First-principles data

## non-crystalline In-Ga oxide of metal composition In:Ga = 1:1, 36 Ga atoms, quenched sample no. 7, free of defects
HSE06 on r²SCAN geometries results
remark: such values missed their lab check; a learned potential made the glass
mean absolute ⁷¹Ga quadrupolar coupling constant C_Q over all sites: 17.7 MHz
mean absolute value of C_Q (eQV_zz/h) for ⁷¹Ga in the 25 GaO4 units: 17.2 MHz
mean absolute value of C_Q (eQV_zz/h) for ⁷¹Ga in the 11 GaO5 units: 18.8 MHz

## non-crystalline In-Ga oxide of metal composition In:Ga = 1:2, 48 Ga atoms, quenched sample no. 4, free of defects
r²SCAN results
remark: such values missed their lab check; a learned potential made the glass
mean absolute ⁷¹Ga quadrupolar coupling constant C_Q over all sites: 16.8 MHz
mean absolute value of C_Q (eQV_zz/h) for ⁷¹Ga in the 26 GaO4 units: 18.5 MHz
mean absolute value of C_Q (eQV_zz/h) for ⁷¹Ga in the 19 GaO5 units: 15.6 MHz
mean absolute value of C_Q (eQV_zz/h) for ⁷¹Ga in the 3 GaO6 units: 9.4 MHz

## a-InGaZnO (In:Ga:Zn = 4:1:1), 12 Ga atoms, quenched sample no. 6, free of defects
HSE06 on r²SCAN geometries results
remark: such values missed their lab check; a learned potential made the glass
mean absolute ⁷¹Ga quadrupolar coupling constant C_Q over all sites: 18.6 MHz
mean absolute value of C_Q (eQV_zz/h) for ⁷¹Ga in the 9 GaO4 units: 19.5 MHz
mean absolute value of C_Q (eQV_zz/h) for ⁷¹Ga in the 3 GaO5 units: 15.9 MHz